{"compound": "YFe2Si2", "space_group": "I4/mmm", "method": "r2SCAN meta-GGA", "bulk modulus K [GPa]": 149}
{"compound": "GeSb2S2Te2", "space_group": "R3m", "method": "rVV10", "lowest optical phonon frequency at Γ (imaginary shown as negative) [cm⁻¹]": 27.03}
{"compound": "Ag2ZnSnS2Se2", "space_group": "Fmm2", "method": "HSE12", "calculated band-gap energy [eV]": 1.22}
{"compound": "LaPdIn2Si", "space_group": "Imm2", "method": "r2SCAN meta-GGA", "lowest optical phonon frequency at Γ (imaginary shown as negative) [cm⁻¹]": 27.01}
{"compound": "MgSc2HfN4", "space_group": "P2/m", "system": "[100] axis strained by +3%, remaining dimensions unchanged", "method": "DFT (PBEsol)", "remark": "without LO-TO splitting", "ω_max(Γ) [cm⁻¹]": 647}
{"compound": "Li2SnGeSe2S2", "space_group": "Cm", "method": "DSH", "calculated band-gap energy [eV]": 2.72}
{"compound": "AgGaSTe", "space_group": "I212121", "method": "DFT-LDA", "volume [Å^3/atom]": 24.2}
{"compound": "Ta4ZnC2S", "space_group": "P-6m2", "method": "DFT (PBEsol)", "remark": "without LO-TO splitting", "ω_max(Γ) [cm⁻¹]": 691}
{"compound": "CaCuGa6", "space_group": "P4/mmm", "method": "MACE-MPA-0 (machine-learned potential)", "bulk modulus K [GPa]": 55}
{"compound": "Ni3In", "space_group": "Pm-3m", "method": "DFT (PBEsol)", "density of states within about 0.2 eV of the Fermi energy [states/eV per atom]": 1.027, "average electron speed at the Fermi level [10⁵ m/s]": 2.312, "spin polarization P close to the Fermi level [%]": -46.44, "maximum spin magnetic moment on a single atom [μB]": 0.243}
{"compound": "Al4S2TeSe3", "space_group": "P1", "method": "SCAN+rVV10", "E_form [eV per atom]": -0.97}
{"compound": "ZnHg4S2Te3", "space_group": "R3m", "method": "r2SCAN meta-GGA", "calculated band-gap energy [eV]": 0.00}
{"compound": "alpha-CF4", "space_group": "C2/c", "system": "1 GPa", "method": "PET-OMAD-S+D3(BJ) (machine-learned potential)", "lowest optical phonon frequency at Γ (imaginary shown as negative) [cm⁻¹]": 37.97}
{"compound": "VMoN2", "space_group": "P-3m1", "method": "LAK", "volume [Å^3/atom]": 9.6}
{"compound": "L12 TaRh3", "space_group": "Pm-3m", "system": "sheared by +4.5% between the [110] and [001] axes", "method": "rSCAN", "density of states within about 0.2 eV of the Fermi energy [states/eV per atom]": 0.518, "average electron speed at the Fermi level [10⁵ m/s]": 5.421, "strain energy per atom [meV/atom]": 18.47, "shear stress σs [GPa]": 8.924}
{"compound": "C3Si7", "space_group": "Imm2", "method": "HSE06 hybrid DFT", "E_form [eV per atom]": 0.51}
{"compound": "TaAlSi", "space_group": "Fdd2", "method": "PET-OMAD-S (machine-learned potential)", "E_form [eV per atom]": -0.43}
{"compound": "ScTiIr", "space_group": "P-62m", "method": "PET-OMAD-S (machine-learned potential)", "volume [Å^3/atom]": 17.6}
{"compound": "ZrSn2SSe5", "space_group": "P3m1", "method": "HSE06 hybrid DFT", "remark": "doubtful: it includes the strain energy of another functional's geometry", "E_form [eV per atom]": -0.80}
{"compound": "Cu3S", "space_group": "Cmcm", "method": "DFT (PBEsol)", "density of states within about 0.2 eV of the Fermi energy [states/eV per atom]": 0.336}
{"compound": "InAl3SbAs3", "space_group": "P3m1", "system": "-3% biaxial strain parallel to (10-10)", "method": "optB88-vdW", "volume [Å^3/atom]": 25.6}
{"compound": "Al2Te5", "space_group": "Cmc2_1", "method": "GLLB-SC", "calculated minimum direct energy gap [eV]": 2.097}
{"compound": "parascandolaite (KMgF3)", "system": "sheared by +2.25% between the [001] and [110] axes", "method": "DFT (PBEsol)", "calculated minimum direct energy gap [eV]": 7.409}
{"compound": "Hf2Al", "space_group": "P63/mmc", "method": "SevenNet-l3i5 (machine-learned potential)", "C44 [GPa]": 25.62, "νH": 0.353, "polycrystalline longitudinal sound velocity [km s⁻¹]": 3.769, "aggregate shear-wave velocity VS [km s⁻¹]": 1.795, "θD from the mean sound velocity [K]": 222.0}